Crystal & Space group & Method & Theoretical band gap [eV] \\
\hline
monoclinic ordered Ga$_{0.2}$In$_{0.8}$As$_{0.2}$P$_{0.2}$Sb$_{0.6}$ & Pm & DFT (LDA) & 0.00 \\